DFT results

DFT-PBE predicts that WC-type niobium nitride ((0001) plane strained biaxially by -2.4%) has a DOS near E$_{F}$ (about ±0.2 eV) of 0.098 states/eV per atom, a strain energy of 30.51 meV per atom and a direction-averaged in-plane stress σ$_{ip}$ (positive for tension) of -19.14 GPa.